cubic SnGe in No. 216 (at 1 GPa) was studied in DFT (PBEsol), where its lattice constant a equals 6.073 Å, its density equals 5.675 g/cm³, its mean distance to the nearest neighbour equals 2.630 Å, its shortest distance from Ge to its first shell of neighbours equals 2.630 Å, its longest distance from Ge to its first shell of neighbours equals 2.630 Å and its change in volume equals -1.779 %.
hexagonal CuO (copper(II) oxide) in No. 194 (at 2.5 GPa) was studied in DFT (PBEsol) (remark: doubtful), where its lattice constant a equals 3.166 Å, its lattice constant c equals 16.18 Å and its mean distance to the nearest neighbour equals 1.829 Å.
monoclinic TiIr3O8 in No. 12 (at 2.5 GPa) was studied in DFT (PBEsol), where its lattice constant a equals 8.987 Å, its lattice constant b equals 6.175 Å, its lattice constant c equals 4.508 Å, its density equals 9.989 g/cm³, its mean distance to the nearest neighbour equals 1.948 Å and its shortest distance from Ir to its first shell of neighbours equals 1.944 Å.
monoclinic Dy2Fe3Pd9P7 in No. 6 was studied in DFT (PBE), where its lattice constant a equals 9.717 Å, its lattice constant b equals 3.886 Å, its lattice constant c equals 9.747 Å and its β of the conventional cell equals 119.6 °.
orthorhombic Pt2AgZn in No. 47 was studied in DFT (PBEsol), where its lattice constant a equals 2.823 Å, its lattice constant b equals 3.669 Å, its lattice constant c equals 5.758 Å, its density equals 15.69 g/cm³, its mean distance to the nearest neighbour equals 2.705 Å and its shortest distance from Pt to its first shell of neighbours equals 2.684 Å.
tetragonal Na4Li2MnO4 in No. 137 was studied in PBE+U, where its lattice constant a equals 7.261 Å and its lattice constant c equals 5.296 Å.
Within DFT (PBEsol), alpha-zinc phosphide (+1% biaxial strain in the (001) plane) is found to have a lattice constant a of 8.062 Å, a lattice constant c of 11.10 Å, a density of 4.754 g/cm³, a mean distance to the nearest neighbour of 2.349 Å, a shortest distance from P to its first shell of neighbours of 2.321 Å and a longest distance from P to its first shell of neighbours of 2.559 Å. Experiment gives unstrained Zn3P2 (P42/nmc) a density of 4.55 g/cm³ (288 to 298 K). Experiment gives unstrained Zn3P2 (tetragonal, P42/nmc) a = 8.097, c = 11.45 Å.
Within DFT (PBE), tetragonal InCuH2O2 in No. 115 (at 6 GPa) is found to have a lattice constant a of 4.739 Å, a lattice constant c of 2.784 Å, a density of 5.639 g/cm³, a mean distance to the nearest neighbour of 1.449 Å, a shortest distance from In to its first shell of neighbours of 2.376 Å and a longest distance from In to its first shell of neighbours of 2.871 Å.